Simulation summary

[r2SCAN with HSE06 band edges] InAl₃P₄ [P4̄3m], Niᵢ center, ordered phase of the alloy (remark: a lower state may be missing; less sure for a partly filled d or f shell; a charge may not be stable; the host's gap may be too narrow): ε(+2/+1) − Ev = 0.22 eV, Ec − ε(+2/+1) = 2.18 eV
[DD-r2SCAN] ZnTe [F-43m], Sn on Zn's site, net spin 0 μB at charge +2 and 1 μB at charge +1: ε(+2/+1) − Ev = 0.77 eV, Ec − ε(+2/+1) = 1.72 eV
[HISS] MgO [Fm3̄m], Pb_{Mg} center, μ_tot(q = +2) = 0 μB, μ_tot(q = +1) = 1 μB (remark: this method missed its lab check): ε(+2/+1) − Ev = 3.69 eV, Ec − ε(+2/+1) = 4.12 eV
[r²SCAN] W_i in amorphous Si₄O₅N₂, mean over the most stable site of each cell (remark: not checked against measurements; a learned potential made the glass): ε(+2/+1) − Ev = 1.00 eV, ε(+1/0) − Ev = 1.83 eV
[HSE06] YAG (Y₃Al₅O₁₂) [Ia3̄d], Sc_{Y} center (remark: less sure for a partly filled d or f shell; the carriers may be the host's own; a charge may not be stable; the host's gap may be too narrow): ε(+2/0) − Ev = 0.54 eV, Ec − ε(+2/0) = 5.75 eV, ε(0/-1) − Ev = 5.98 eV, Ec − ε(0/-1) = 0.30 eV
[r²SCAN] Si₂N₂O [Cmc2₁], Co_{Si} center, μ_tot(q = 0) = 5 μB, μ_tot(q = -1) = 4 μB (remark: this method missed its lab check): ε(0/-1) − Ev = 1.24 eV, Ec − ε(0/-1) = 4.39 eV
[HSE06] In₃AlAs₄ [P4̄3m], Sr_{In} center, ordered phase of the alloy (remark: spin-orbit coupling matters here, and is left out; a lower state may be missing; a charge may not be stable; not checked against measurements): ε(+1/0) − Ev = 0.18 eV, Ec − ε(+1/0) = 0.86 eV, ε(0/-1) − Ev = 0.26 eV, Ec − ε(0/-1) = 0.78 eV
[DD-RSH-CAM] zinc-blende ZnS [F4̄3m], Re_{Zn} center (remark: spin-orbit coupling matters here, and is left out; less sure for a partly filled d or f shell): ε(0/-1) − Ev = 3.96 eV, Ec − ε(0/-1) = 0.14 eV
[DD-RSH-CAM] orthorhombic Sb₂Se₃, Wᵢ center (remark: a lower state may be missing; spin-orbit coupling matters here, and is left out; less sure for a partly filled d or f shell; a charge may not be stable; an unsure finite-size correction; this method missed its lab check): ε(+6/+5) − Ev = 0.09 eV, Ec − ε(+6/+5) = 1.29 eV
[DD-r2SCAN] 3C-SiC, Pt_{Si} center, most stable configuration of each charge state (remark: the spin is unsure; not checked against measurements): ε(+1/0) − Ev = 1.35 eV, pressure coefficient of the (+1/0) charge transition level with respect to the valence band edge = 5 meV/GPa, ∂(E_CBM − ε(+1/0))/∂P = -7 meV/GPa
[r²SCAN] InGaZnO4 [P2/m], Hf on In's site next to W on In's site, with its cations ordered, on the In site with 6 O neighbours at a mean 2.19 Å and the In site with 6 O neighbours at a mean 2.19 Å, net spin 1 μB at charge +3 and 2 μB at charge +2, in a metastable form at charge +2 (remark: the pair isn't bound at some charges; this method missed its lab check): ε(+3/+2) − Ev = 1.66 eV, Ec − ε(+3/+2) = 0.14 eV
[r2SCAN with HSE06 band edges] wurtzite BeO [P6₃mc], Se_{O} center (remark: an unsure finite-size correction; the carriers may be the host's own; a charge may not be stable; the host's gap may be too narrow): ε(+6/+4) − Ev = 0.33 eV, Ec − ε(+6/+4) = 9.23 eV
[DD-RSH-CAM] zinc selenide, zinc-site potassium (remark: a charge may not be stable; this method missed its lab check): ε(+1/0) − Ev = 0.76 eV, Ec − ε(+1/0) = 2.32 eV, ε(0/-1) − Ev = 0.94 eV, Ec − ε(0/-1) = 2.14 eV
[r²SCAN] amorphous BN (sp²-bonded) containing one interstitial Ni atom, mean over the most stable site of each cell (remark: not checked against measurements; the glass is a bond-switching model; inside a band): ε(+2/+1) − Ev = -0.02 eV
[HSE06] lone Ni adatom on free-standing phosphorene-like (puckered) monolayer SnS (remark: the same atoms are lower as another defect; an unsure charge correction; such values missed their lab check): ε(-1/-2) − Ev = 2.02 eV, Ec − ε(-1/-2) = 0.21 eV, ε(-1/-2) − E_vac = -3.19 eV
[r2SCAN with HSE06 band edges] tetragonal PbTiO3 [P4mm], C on O's site, on the 2c site with 2 Ti neighbours at a mean 1.97 Å (remark: an unsure finite-size correction; the host's gap is unsure): ε(+6/+4) − Ev = 1.16 eV, Ec − ε(+6/+4) = 1.90 eV